With r2SCAN + harmonic transition-state theory, we obtain for a Si₂Ge≡Si• defect at the SiO2/Si0.75Ge0.25(110) interface, Si0.75Ge0.25 pseudomorphic to Si (0.8 Å into the Si0.75Ge0.25 from interface 2, total charge +1, reaction: Si-H + H on an anion → bare Si + H2) (remark: one path at one site in one model; the H2 is bound to the site; the reactants have a lower arrangement; only H's modes are counted; no tunnelling; the same calculation in HSE06 missed its lab check) a deuterium kinetic isotope effect (k_H/k_D) on the forward rate constant at 125 °C of 3.4 and a deuterium kinetic isotope effect (k_H/k_D) on the forward rate constant at 400 °C of 2.2.
Calculations on an ordered monolayer of the carboxylic acid C12H24O3 (R-COOH → RCOO* + H*, R = 11-hydroxyundecyl, H* on a surface anion) on bare anatase TiO2(101) (5.17 molecules per nm², 2 per cell) with BEEF-vdW on rev-vdW-DF2 geometries (remark: not checked against measurements) yield an energy of reaction per attached molecule starting from the unfunctionalised substrate and the gas (negative if downhill) of -1.49 eV.